Calculated properties

With PBEsol+DMFT, we obtain for a neutral Cr-on-Al antisite in La3CrAl3Ge2 (space group P31m) (27-atom cell) a maximum dynamically screened moment of a d shell in the paramagnetic state of 3.918 μ_B and a largest unscreened (instantaneous) d-shell local moment of 4.084 μ_B.